Computed values

According to PET-OMAD-S (machine-learned potential), barium scandium sulfide (Ba3Sc2S6) (space group No. 139) has a shear modulus (Hill average) of 23.85 GPa, a Young's modulus (Hill average) of 61.91 GPa, an elastic constant C11 of 89.79 GPa, an elastic constant C12 of 44.20 GPa, an elastic constant C13 of 27.77 GPa and an elastic constant C33 of 83.03 GPa.